Calculated properties

H2 adsorbed on product surface of O-H* + WF6 → O-WF5* + HF on methylated amorphous SiO2 (a model for SiOCH with 2.8 Si-CH3 and 1.4 OH per square nanometer) (1.45 nm² cell) was studied in optB88-vdW//r²SCAN+rVV10 (remark: not checked against measurements; one patch of a glass that a learned potential made; the slab may have a lower form), where its molecular E_ads, negative for exothermic adsorption equals -0.14 eV.